{"compound": "Rb2Li2ZrO4", "space_group": "C2/m", "method": "r2SCAN", "shortest Li–O distance [Å]": 1.90, "shortest Zr–O distance [Å]": 2.11, "shortest Rb–O distance [Å]": 2.92}
{"compound": "AuIn2S", "space_group": "R-3m", "method": "r2SCAN", "shortest In–S distance [Å]": 2.80, "shortest Au–In distance [Å]": 2.83}
{"compound": "YGeSe", "space_group": "I4/mmm", "method": "r2SCAN", "NN Ge–Ge separation [Å]": 2.73, "shortest Y–Se distance [Å]": 2.86}
{"compound": "U₃BaRb₄O₁₂", "space_group": "Im3̄m", "method": "r2SCAN", "shortest U–O distance [Å]": 1.91, "shortest Ba–O distance [Å]": 2.54, "shortest Rb–O distance [Å]": 3.14}
{"compound": "Co₂FeMn", "space_group": "P4/mmm", "method": "r2SCAN", "shortest Fe–Co distance [Å]": 2.46, "shortest Mn–Co distance [Å]": 2.46}
{"compound": "Ni3PdN", "space_group": "Cmmm", "method": "r2SCAN", "shortest Ni–N distance [Å]": 1.85, "shortest Ni–Pd distance [Å]": 2.65}
{"compound": "SnGa₂Pt₂RhY₃", "space_group": "Amm2", "method": "r2SCAN", "shortest Rh–Ga distance [Å]": 2.63, "shortest Rh–Sn distance [Å]": 2.72, "shortest Pt–Ga distance [Å]": 2.79, "shortest Y–Rh distance [Å]": 2.85, "shortest Y–Pt distance [Å]": 2.89}
{"compound": "InPbAgCl₆", "space_group": "P3̄1c", "method": "r2SCAN+rVV10", "shortest In–Cl distance [Å]": 2.53, "shortest Ag–Cl distance [Å]": 2.71, "shortest Pb–Cl distance [Å]": 2.89}
{"compound": "RhIrZn2", "space_group": "Cm", "method": "r2SCAN", "shortest Rh–Zn distance [Å]": 2.58, "shortest Ir–Zn distance [Å]": 2.59}
{"compound": "WY₂O₆", "space_group": "P2₁2₁2₁", "method": "r2SCAN", "shortest W–O distance [Å]": 1.83, "shortest Y–O distance [Å]": 2.21}
{"compound": "UKBS₄", "space_group": "P2₁/m", "method": "r2SCAN", "shortest B–S distance [Å]": 1.93, "shortest U–S distance [Å]": 2.66, "shortest K–S distance [Å]": 3.30}
{"compound": "VHfCl₆", "space_group": "P3̄1c", "method": "r2SCAN+U+rVV10", "shortest Hf–Cl distance [Å]": 2.46, "shortest V–Cl distance [Å]": 2.49}
{"compound": "PuBiCaO₆", "space_group": "P3̄1c", "method": "r2SCAN+U", "shortest Pu–O distance [Å]": 2.01, "shortest Bi–O distance [Å]": 2.34, "shortest Ca–O distance [Å]": 2.42}
{"compound": "CuCsICl₆", "space_group": "P1", "method": "r2SCAN+rVV10", "shortest Cu–Cl distance [Å]": 2.20, "shortest I–Cl distance [Å]": 2.42, "shortest Cs–Cl distance [Å]": 3.40}
{"compound": "Sr3HfV2O9", "space_group": "C2", "method": "r2SCAN+U", "shortest V–O distance [Å]": 1.82, "shortest Hf–O distance [Å]": 2.03, "shortest Sr–O distance [Å]": 2.66}
{"compound": "SnRbSbTe₃", "space_group": "P2₁/m", "method": "r2SCAN+rVV10", "shortest Sn–Te distance [Å]": 2.86, "shortest Sb–Te distance [Å]": 2.94, "shortest Rb–Te distance [Å]": 3.67}
{"compound": "PdYbAs", "space_group": "P6̄2m", "method": "r2SCAN", "shortest Pd–As distance [Å]": 2.67, "shortest Yb–As distance [Å]": 2.88}
{"compound": "AgCs₃Se", "space_group": "P2₁/m", "method": "r2SCAN+rVV10", "NN Ag–Ag separation [Å]": 2.75, "shortest Cs–Ag distance [Å]": 3.45, "shortest Cs–Se distance [Å]": 3.57}
{"compound": "MoUO₆", "space_group": "P2₁/c", "method": "r2SCAN", "shortest Mo–O distance [Å]": 1.76, "shortest U–O distance [Å]": 1.77}
{"compound": "Mo₃N₂", "space_group": "R3̄c", "method": "r2SCAN", "shortest Mo–N distance [Å]": 2.08}
{"compound": "UNa₃Se₄", "space_group": "Cmmm", "method": "r2SCAN+rVV10", "shortest U–Se distance [Å]": 2.67, "shortest Na–Se distance [Å]": 2.90}
{"compound": "ZnNi₂Th", "space_group": "R3̄m", "method": "r2SCAN", "shortest Ni–Zn distance [Å]": 2.47, "shortest Th–Ni distance [Å]": 2.79}
{"compound": "Mn6NiPdN2", "space_group": "P4/mmm", "method": "r2SCAN", "shortest Mn–N distance [Å]": 1.93, "shortest Mn–Ni distance [Å]": 2.72, "shortest Mn–Pd distance [Å]": 2.79}
{"compound": "MgRuIn2", "space_group": "Cmcm", "method": "r2SCAN", "shortest Ru–In distance [Å]": 2.71, "shortest Mg–Ru distance [Å]": 2.77}